r2SCAN+rVV10 gives La-doped polar orthorhombic Hf0.5Zr0.5O2 (Pca2₁) with La on 12.5% of cation sites and charge-compensating vacancies on 3.12% of O sites ((111) film at 0% biaxial strain, one quasi-random Hf14Zr14La4O62 cell, single domain, axis 1 the long one and 3 along the polarization as counted from fluorite) (remark: not checked against measurements) a second-order elastic constant C11 of 298 GPa, a second-order elastic constant C22 of 348 GPa, a second-order elastic constant C33 of 355 GPa, a second-order elastic constant C23 of 139 GPa, a second-order elastic constant C13 of 135 GPa and a second-order elastic constant C12 of 119 GPa.
HSE06-D3(BJ)//r2SCAN+rVV10 predicts that the reaction HfBr2* + F* + SiBr4(g) → HfBr3* + SiFBr3(g) at a top Hf atom (originally bonded to 6 F) on amorphous-state HfOF2 (1.39 nm² cell) (remark: not checked against measurements; a state may be metastable; one site of one small amorphous model) has an energy change on ligand uptake of -0.16 eV.
PBE0-D3(BJ)//ωB97X-D3(BJ) predicts that the gas-phase dissociative electron attachment e⁻ + HfCp2(NH2) → HfCp2⁻ + NH2 (remark: not checked against measurements) has a 0 K thermochemical limit for the reaction of 4.13 eV.
ωB97M-V/C-PCM//B3LYP-D4 gives NH3-mediated hydrolytic B-O cleavage of B(OH)2-OSi(OH)3 (a cluster representing borosilicate glass) in water (3 further explicit waters, etchant at 1 mol/L, associative path) (remark: this method missed its lab check; the change with temperature is unreliable) a lg(k/s⁻¹) per bond from Eyring theory at 80 °C and c(etchant) = 1 mol/L of 4.2.
rev-vdW-DF2 predicts that the band of the O-H stretch of weakly hydrogen-bonded OH bonded to three Mg (3 modes per cell) at the reacting site after the step O-H* + HfCl4 → O-HfCl3* + HCl on hydroxylated MgO(111), with 13.1 bridging OH per nm² (0.9 nm² cell) (remark: not checked against measurements; the product may have lower forms) has an IR intensity per cell from the dynamic dipole normal to the surface of 260 km/mol.
HSE06 ΔSCF on r2SCAN+rVV10 geometries gives a C atom (in C4H8O; bonded to 3 H and C) of reacted butanal (inserted into a surface Si-O bond) on amorphous SiO2 with 4.1 F per nm² (coverage 0.69 per nm²) (remark: its lab check passed, but had no case like this; one small patch, and a learned potential made the glass; the surface is metastable, as it has a lower form; other products may be lower) an E_B(C 1s) (adsorbate-free surface E_vac = 0, calibrated to one experimental line) of 290.54 eV.
r2SCAN+rVV10 gives Mn adatom on a free-standing 1H-WSe2 monolayer with a V_Se2 column vacancy (top and bottom Se of the same column missing) (where it lands) a Bader partial charge of manganese of 0.56 e, a Hirshfeld magnetic moment of Mn of 3.80 μB, a total spin moment of the cell of 3 μB and a shortest Mn–W interatomic distance of 2.59 Å.
ωB97M-V//ωB97X-D3(BJ) predicts that electron-impact dissociative attachment of WOS2 gas forming WS2 and O⁻ (remark: not checked against measurements; a ground state's spin is unsure) has a 0 K thermochemical limit for the reaction of 4.89 eV.